DFT results

Cu7HfMo3O16(CO4) (P1) / HSE06 hybrid DFT / calculated bandgap energy: 2.70 eV
Cu2SiO3 (Immm, orthorhombic) / r2SCAN meta-GGA / calculated bandgap energy: 1.82 eV